Calculated properties

| Crystal | Symmetry | Theory | Result | experiment |
|---|---|---|---|---|
| K2Ba2V3F12 | P3 | r²SCAN+rVV10 | formation enthalpy -3.43 eV per atom | - |
| spinel ZnSc2S4 | - | HSE06 with spin-orbit coupling | Eg,dir − Eg (HSE06+SOC) 0.00 eV; HSE06 band gap reduction due to spin-orbit coupling 0.04 eV | - |
| AlPO4 | P2/c | r²SCAN | modulus of rigidity 189 GPa; elastic modulus (E) 463 GPa | AlPO4 (berlinite, P3121): shear modulus 33 GPa (298 K, isotropic average, constant electric field) |
| Sr2SiSe4 | P2_1/m | r²SCAN | magnetic moment 0.00 Bohr magnetons per atom | - |